Computed values

Co2Pd3Ni3 (space group Pm) by PET-OMat-S (machine-learned potential) -> bulk modulus 170 GPa
LaSeI (space group Pnma) by MACE-MPA-0 (machine-learned potential) -> formation energy -1.8 eV per atom
Sc5Cu4Al (space group P4/mmm) by DFT-HSE06 -> volume 18 Å³ per atom
CaLaY2Te4 (space group P2/m) by PET-OMat-S (machine-learned potential) -> volume 31 Å³ per atom
Fe5Ge2 (space group C2/m), no spin by MS-PBEl -> calculated band gap 0.0 eV
Sn3GeO8 (space group Immm) by DFT-HSE06 -> calculated band gap 3.0 eV
Cs3LuF6 (space group Fm-3m) by DFT-HSE06 -> formation energy -3.4 eV per atom
W4GeC (space group P2/c) by DFT-PBEsol -> formation energy 0.4 eV per atom